Calculated properties

ordered NiGe₀.₇₅Si₀.₂₅ (Pm) | r2SCAN | 3d orbital population per Ni atom (occupied states) 8.9 | centre of gravity of the occupied Ni 3d states with respect to the Fermi energy -2.69 eV | 4s orbital population per Ge atom (occupied states) 1.5 | centre of gravity of the occupied Ge 4s states with respect to the Fermi energy -9.26 eV | 4p orbital population per Ge atom (occupied states) 2.9 | centre of gravity of the occupied Ge 4p states with respect to the Fermi energy -4.31 eV
VTeS (C2/m) | r²SCAN+rVV10 | 3d orbital population per V atom (occupied states) 3.8 | centre of gravity of the occupied V 3d states with respect to the Fermi energy -2.41 eV | 5s orbital population per Te atom (occupied states) 1.9 | centre of gravity of the occupied Te 5s states with respect to the Fermi energy -11.27 eV | 5p orbital population per Te atom (occupied states) 4.2 | centre of gravity of the occupied Te 5p states with respect to the Fermi energy -2.88 eV
scandium magnesium nitride (Sc₃MgN) (Pm) | r2SCAN | 3d orbital population per Sc atom (occupied states) 1.8 | centre of gravity of the occupied Sc 3d states with respect to the Fermi energy -1.57 eV | 2p orbital population per N atom (occupied states) 4.2 | centre of gravity of the occupied N 2p states with respect to the Fermi energy -4.27 eV
Ag₇Ga₃ intermetallic (C2/m) | r2SCAN | 4d orbital population per Ag atom (occupied states) 9.8 | centre of gravity of the occupied Ag 4d states with respect to the Fermi energy -5.20 eV | 4s orbital population per Ga atom (occupied states) 1.4 | centre of gravity of the occupied Ga 4s states with respect to the Fermi energy -6.38 eV | 4p orbital population per Ga atom (occupied states) 2.5 | centre of gravity of the occupied Ga 4p states with respect to the Fermi energy -3.50 eV
barium molybdenum telluride (BaMo₆Te₆) (P6̄) | r²SCAN+rVV10 | 5p orbital population per Te atom (occupied states) 4.5 | centre of gravity of the occupied Te 5p states with respect to the Fermi energy -3.47 eV
trigonal PuGa₃ | r2SCAN | 6d orbital population per Pu atom (occupied states) 2.8 | centre of gravity of the occupied Pu 6d states with respect to the Fermi energy -2.91 eV | 5f orbital population per Pu atom (occupied states) 5.3 | centre of gravity of the occupied Pu 5f states with respect to the Fermi energy -0.97 eV | 4s orbital population per Ga atom (occupied states) 1.0 | centre of gravity of the occupied Ga 4s states with respect to the Fermi energy -5.82 eV
RbBaBiBr6 (P-31c) | r²SCAN+rVV10 | 6p orbital population per Bi atom (occupied states) 2.0 | 4p orbital population per Br atom (occupied states) 5.6 | occupied Br 4p band centre relative to the VBM -1.02 eV
Rb₂HfBr₄Cl₂ (C2/m) | r²SCAN+rVV10 | 4p orbital population per Rb atom (occupied states) 6.0 | occupied Rb 4p band centre relative to the VBM -9.21 eV | 5d orbital population per Hf atom (occupied states) 2.5 | 4p orbital population per Br atom (occupied states) 5.5 | occupied Br 4p band centre relative to the VBM -1.39 eV | 3p orbital population per Cl atom (occupied states) 5.5
magnesium ruthenium rhodium antimonide (MgRuRhSb) (F4̄3m) | r2SCAN | 5p orbital population per Sb atom (occupied states) 3.4 | centre of gravity of the occupied Sb 5p states with respect to the Fermi energy -5.52 eV
hafnium ruthenium aluminum silicide (Hf₃RuAl₃Si₂) (P6̄2m) | r2SCAN | 5d orbital population per Hf atom (occupied states) 3.1 | centre of gravity of the occupied Hf 5d states with respect to the Fermi energy -2.89 eV | 4d orbital population per Ru atom (occupied states) 7.6 | centre of gravity of the occupied Ru 4d states with respect to the Fermi energy -2.82 eV | 3p orbital population per Al atom (occupied states) 2.2 | centre of gravity of the occupied Al 3p states with respect to the Fermi energy -4.28 eV
ordered ZrTa₀.₅Nb₀.₅Ge (Immm) | r2SCAN | 4d orbital population per Zr atom (occupied states) 3.1 | centre of gravity of the occupied Zr 4d states with respect to the Fermi energy -1.86 eV | 5d orbital population per Ta atom (occupied states) 4.0 | centre of gravity of the occupied Ta 5d states with respect to the Fermi energy -2.13 eV | 4d orbital population per Nb atom (occupied states) 4.4 | centre of gravity of the occupied Nb 4d states with respect to the Fermi energy -2.11 eV
Pd₄AuBi₂ intermetallic (C2/m) | r2SCAN | 4d orbital population per Pd atom (occupied states) 9.4 | centre of gravity of the occupied Pd 4d states with respect to the Fermi energy -2.68 eV | 5d orbital population per Au atom (occupied states) 9.7 | centre of gravity of the occupied Au 5d states with respect to the Fermi energy -4.37 eV | 6s orbital population per Bi atom (occupied states) 1.8 | centre of gravity of the occupied Bi 6s states with respect to the Fermi energy -11.07 eV
CsAcHfS4 (P21/m) | r²SCAN+rVV10 | 5p orbital population per Cs atom (occupied states) 6.0 | occupied Cs 5p band centre relative to the VBM -7.16 eV | 6d orbital population per Ac atom (occupied states) 1.7 | 5f orbital population per Ac atom (occupied states) 0.5 | occupied Ac 5f band centre relative to the VBM -2.70 eV | 5d orbital population per Hf atom (occupied states) 2.7
BaIr2In2 (I4/mmm) | r2SCAN | 5p orbital population per In atom (occupied states) 2.1 | centre of gravity of the occupied In 5p states with respect to the Fermi energy -3.37 eV
manganese cobalt rhodium arsenide (Mn₃Co₂RhAs₃) (Amm2) | r2SCAN | 4s orbital population per As atom (occupied states) 1.6 | centre of gravity of the occupied As 4s states with respect to the Fermi energy -12.70 eV | 4p orbital population per As atom (occupied states) 3.9 | centre of gravity of the occupied As 4p states with respect to the Fermi energy -5.04 eV
rhodium iridium zinc silicide (RhIrZn₄Si₂) (P6̄m2) | r2SCAN | 3p orbital population per Si atom (occupied states) 3.3 | centre of gravity of the occupied Si 3p states with respect to the Fermi energy -4.26 eV